{"formula": "amorphous InGaZnO4 (cooled at 3 K/ps)", "case": "O atom (bonded to 2 Ga and 1 Zn; 3.80 Å from the defect) at interstitial H (charge +1; as a hydroxyl; nearest metals Zn at 2.4 Å, In at 2.6 Å, In at 2.7 Å, In at 2.8 Å and In at 2.8 Å)", "xc": "r2SCAN", "remark": "such values missed their lab check; a learned potential made the glass; the sign means little, as η is near 1", "quadrupole coupling C_Q of ¹⁷O [MHz]": 2.60, "field-gradient asymmetry η": 0.93}